Simulation summary

| formula | space group | case | functional | result |
|---|---|---|---|---|
| IrPt2 | P-3m1 | point defect Ne_i | r2SCAN | volume change on inserting one Ne atom 23.7 Å^3; M_tot(host cell + one Ne atom) − M_tot(host cell) 0.00 Bohr magnetons |
| (101)-oriented scheelite-type potassium perruthenate surface | - | - | r2SCAN | γ_surf 0.23 J m⁻² |
| InVO4 | Cmcm | - | HSE06 | calculated minimum direct energy gap 4.71 eV; calculated E_g^SOC 4.71 eV |
| La2Ti2O7 | P21 | Ru on Ti's site | r2SCAN, against HSE06's band edges | defect donor level below the conduction band edge 1.98 eV; acceptor level above the VBM 3.00 eV; distance of the deepest charge transition level from the closer band edge 1.98 eV |